Computed values

r2SCAN+rVV10 gives CaAu2SiTe4 (space group I222) an EFG tensor eigenvalue V_zz for Au of -39.0 ×10²¹ V/m² and a quadrupole asymmetry parameter for gold of 0.06.

r2SCAN predicts that La2IrSi3 (space group P6/mmm) has an EFG tensor eigenvalue V_zz for Ir of 43.8 ×10²¹ V/m², a quadrupole asymmetry parameter for iridium of 0.00, an abs(C_Q) for Ir of 864 MHz, a highest NQR transition frequency for Ir of 432 MHz and an EFG tensor eigenvalue V_zz for Si of 1.86 ×10²¹ V/m².

r2SCAN+rVV10 shifted to the HSE06 gap gives C24H18N6 (space group P-1) a RI at 589 nm of 2.39.

r2SCAN+rVV10 with HSE06 band edges predicts that lead telluride (111) [Fm-3m]/magnesium antimonide (0001) [P-3m1] (remark: this method missed its lab check) has a conduction band step from Mg3Sb2 to PbTe of -0.11 eV.